| Crystal | Symmetry | System | Method | Remark | Result | measured |
|---|---|---|---|---|---|---|
| ZrO2 | - | (100) film, about 7 Å thick | DFT-PBE | - | electron affinity 3.90 eV | - |
| ZnSe | - | (10-10) film, around 10 angstroms thick, outermost selenium swapped out for tellurium | DFT-PBEsol | - | electron affinity 3.75 eV | - |
| orthorhombic ordered Sn<sub>0.5</sub>Ge<sub>0.5</sub>N | Ima2 | (010) surface, 11.7 Å thick layer | DFT-PBE | - | computed smallest direct gap 1.157 eV | - |
| CsVBr3 | P63/mmc | neutral V vacancy, 30-atom cell | DFT-PBE | not the ground state | net spin moment of the cell 13 μB; largest spin moment on one atom 2.681 μB | - |
| SnGeO4 | P-421m | (100) surface, 7.0 Å film | PBE0@PBE | - | computed band gap 3.91 eV | - |
| K2AgBiSb2 | P-4m2 | neutral Ag vacancy, 24-atom cell | PW91 | doubtful | density of states within about 0.4 eV of the Fermi level 0.311 states/eV per atom | - |
| rock-salt PbTe | Fm-3m | (001) surface, 12.9 Å film | DFT-PBE | - | electron affinity 3.62 eV | PbTe (Fm-3m): electron affinity 4.6 eV |
| Sb<sub>2</sub>Te<sub>3</sub> | - | phosphorus atom occupying a tellurium lattice site (P<sub>Te</sub>) (3-fold site) in a sheet, P doping level: 16.7% | DFT (r2SCAN) | doubtful | work function 5.13 eV | - |
| Cd3S2Se | P3m1 | - | DFT-PBE | - | computed widest gap near the Fermi level 0.639 eV; computed gap between filled and empty levels 0.639 eV | - |
| α-AlH<sub>3</sub> | - | (11-20) surface, 9.0 Å thick layer | PBE0@PBE | - | ionization energy 7.67 eV | - |
| rhombohedral ordered Sn<sub>0.2</sub>Si<sub>0.8</sub>C | R3m | neutral antisite carbon on the silicon sublattice (C<sub>Si</sub>) (site 3 of 4), 40-atom supercell | DFT-PBEsol | - | computed widest gap near the Fermi level 0.708 eV; computed gap between filled and empty levels 0.708 eV | - |
| rhombohedral Sb<sub>2</sub>S<sub>3</sub> | R-3m | sheet, 3-layer slab | PBE+D3(BJ) | - | electron affinity 5.15 eV | - |
| trigonal SnGe<sub>2</sub>SeTe<sub>2</sub> | P3m1 | neutral missing tin atom (v<sub>Sn</sub>), 24-atom cell, μ<sub>i</sub> = μ<sub>i</sub>(pure element) | DFT (LDA) | doubtful | formation energy 1.15 eV | - |
| rhombohedral ordered Sc<sub>0.5</sub>In<sub>0.5</sub>N | R-3m | (11-20) surface, 9.9 Å thick layer | PET-MAD-S 1.6 (machine-learned potential) | - | surface energy 2.33 J/m2 | - |
| orthorhombic PtSi | Pnma | (010) surface, 3.6 Å thick layer | DFT-PBEsol | - | mean distance to the nearest neighbour 2.424 Å; distance between the film's outermost nuclei 2.626 Å; shortest distance between two atoms 2.424 Å | - |
| trigonal ScInAlN<sub>3</sub> | P3m1 | (11-20) surface, 9.4 Å thick layer | revPBE | - | electron affinity 3.41 eV | - |
| tetragonal PtCuAl<sub>4</sub> | I422 | - | DFT-PBE | - | volume 15.7 Å³/atom | - |
| WSSe | R3m | sheet, 4 layers | DFT (LDA) | - | cleavage energy 0.28 J/m2 | - |
| monoclinic GeSiN<sub>2</sub>O | P2<sub>1</sub> | - | AM05 | - | volume 13.0 Å³/atom | - |
| PdNi3GeSi | P21/m | (010) surface, 3.8 Å film | MACE-MPA-0 (machine-learned potential) | - | surface energy 1.58 J/m2 | - |
| orthorhombic TiO<sub>2</sub> | Pnma | (010) surface, 5.7 Å thick layer | MACE-MPA-0 (machine-learned potential) | - | surface energy 0.24 J/m2 | TiO2 (rutile, P42/mnm): mean surface energy 2.2 J/m² (anhydrous surface) |
| chalcopyrite CuInS<sub>2</sub> | I-42d | (110) surface, 7.9 Å thick layer | PBE+D4 | doubtful: it includes the strain energy of another functional's geometry | surface energy 0.65 J/m2 | - |
| tetragonal BaTeS<sub>2</sub> | P-42<sub>1</sub>m | - | DFT-PBEsol | doubtful | hole mass (harmonic mean over directions) 1.000 m_e | - |
| WSiC2 | P3m1 | N substituting for C (next to 4 Si), 1 in 16 | rev-vdW-DF2 | - | density of states within about 0.4 eV of the Fermi level 0.347 states/eV per atom | - |
| orthorhombic Ta<sub>3</sub>Nb<sub>4</sub>W | Pmmm | - | optB88-vdW | - | formation energy -0.01 eV/atom | - |
| Bi2Te2Se | R3m | sheet, 2 layers | r²SCAN+D3(BJ) | doubtful | ionization energy 5.84 eV | - |
| KZnF<sub>3</sub> fluoroperovskite | - | silver atom occupying a zinc lattice site (Ag<sub>Zn</sub>), 1 in every 8 substituted | DFT (r2SCAN) | - | substitution energy 4.54 eV | - |
| rocksalt GeC | Fm-3m | (001) surface, 6.5 Å thick layer | r²SCAN+D3(BJ) | doubtful: it includes the strain energy of another functional's geometry | surface energy 1.18 J/m2 | - |
| monoclinic HfSnS<sub>2</sub>Se<sub>2</sub> | P2/m | - | r²SCAN+D3(BJ) | - | volume 24.5 Å³/atom | - |
| bcc Fe | Im-3m | (111) surface, 9.8 Å film | DFT-PBE | - | work function 3.94 eV | work function 4.3 eV (single crystal, (111) face) |
| Ca4I5Br3 | Cm | - | DFT (r2SCAN) | - | mean distance from Br to its 3 nearest neighbours 2.939 Å; mean distance from I to its 3 nearest neighbours 3.130 Å | - |
| rhombohedral ordered AlP<sub>0.6</sub>Sb<sub>0.4</sub> | R3m | (11-20) surface, 6.1 Å thick layer | PET-MAD-S 1.6 (machine-learned potential) | - | surface energy 0.74 J/m2 | - |